Sc4SiPSe2 (P2/m)
functional: r2SCAN
states at the Fermi level per eV per atom of its element (Sc 3d): 0.42
states at the Fermi level per eV per atom of its element (Si 3p): 0.085
states at the Fermi level per eV per atom of its element (P 3p): 0.045
states at the Fermi level per eV per atom of its element (Se 4p): 0.050

orthorhombic Sr2YCu2NiO7 (#46)
functional: r²SCAN+U
quadrupole coupling size (Ni): 30.8 MHz
highest NQR line (Ni): 15.4 MHz

hexagonal CeCrGe3 (#194)
functional: r2SCAN
magnetic moment: 0.00 μB/atom

tetragonal MgGaVO4 (#91)
functional: r²SCAN+U
distance to the next valence band of its spin: 0.02 eV

tetragonal BaSr2LaRh (#123)
functional: r2SCAN
electrons per atom (filled shells, Rh 4d): 8.7
band centre from the Fermi level (filled shells, Rh 4d): -2.20 eV

rhombohedral NiIr2Pd (#166), recoil-free γ-ray resonance absorption by iridium-193
functional: r2SCAN
isomer shift against Ir metal (Ir): 0.47 mm/s

Na4UPu3Se8 (R-3m)
functional: r²SCAN+rVV10
formation energy: -1.72 eV/atom

monoclinic Sn3Se2S2 (#12)
functional: r²SCAN+rVV10
electron effective mass: 0.40 m_e